Simulation summary

Compound & Space group & Theory & Remark & Calculated band gap [eV] \\
\hline
CsSb$_{4}$TeTi$_{3}$ & P6/mmm, no. 191 & r2SCAN+rVV10 & - & 0.00 \\
F$_{2}$H$_{2}$O$_{2}$Th & P4$_{2}$/mbc, no. 135 & HSE & - & 5.97 \\
Na3Er4CuPd24O32 & Imm2, no. 44 & HSE & 4f levels left out & 0.50 \\
Ba$_{4}$Nb$_{6}$O$_{13}$ & P4mm, no. 99 & r²SCAN & - & 0.00 \\
CaS$_{2}$Zn & Pna2$_{1}$, no. 33 & HSE & - & 3.91 \\
Ag$_{4}$O$_{4}$STe & P2$_{1}$3, no. 198 & HSE & - & 1.62 \\
AuCsSe$_{3}$U & Cmcm, no. 63 & HSE & - & 1.91 \\
Au$_{7}$F$_{48}$GeSb$_{7}$Tc & P1, no. 1 & HSE & - & 2.65 \\